Q: What does r²SCAN give for orthorhombic La₃RhSn intermetallic [Pnma]?
A: The ρ is 6.90 g/cm³, the energy relative to competing phases is 4 meV per atom, the cohesive energy is 4.91 eV atom⁻¹ and the density of states at the Fermi energy is 0.74 per eV per atom.

Q: What does r²SCAN give for cubic tantalum aluminum nitride Ta₃Al₂N [P4₁32]?
A: The ρ is 11.81 g/cm³, the energy relative to competing phases is 2 meV per atom, the cohesive energy is 6.70 eV atom⁻¹ and the density of states at the Fermi energy is 0.26 per eV per atom.

Q: What does r²SCAN give for cubic scandium molybdenum nitride Sc₃MoN₄ [I4̄3m]?
A: The ρ is 5.47 g/cm³, the energy relative to competing phases is -35 meV per atom and the cohesive energy is 6.41 eV atom⁻¹.

Task: estimate the r²SCAN result for tetragonal WNi₉Ga₂ intermetallic [P4/mmm].
Answer: ρ 10.49 g/cm³, energy relative to competing phases -4 meV per atom, cohesive energy 4.85 eV atom⁻¹ and density of states at the Fermi energy 0.26 per eV per atom